First-principles data

a free-standing (110) film of 6 cation layers cut from tetragonal (P42/nmc) ZrO2 (indexed on a 3.6 × 3.6 × 5.2 Å cell, with 1 H2O taken up on each face per 26 Å² cell) was studied in one-shot HSE06 on r2SCAN+rVV10 orbitals and geometries (remark: the same calculation in r2SCAN+rVV10 missed its lab check; the bare film is only metastable; it may have no barrier to the lower form; only metastable), where its mean H2O uptake energy per molecule, relative to the adsorbate-free film (negative if downhill) equals -1.651 eV.
a free-standing HfO2 slab (parent phase: antipolar orthorhombic Pbca, orientation: (001), cation layers: 6) (Miller indices referred to a 10.0 × 5.2 × 5.0 Å cell, 2 HF adsorbed per 52 Å² surface cell on each side) was studied in one-shot HSE06 on r2SCAN+rVV10 orbitals and geometries (remark: not checked against measurements; the bare film is only metastable), where its mean HF uptake energy per molecule, relative to the adsorbate-free film (negative if downhill) equals -2.384 eV.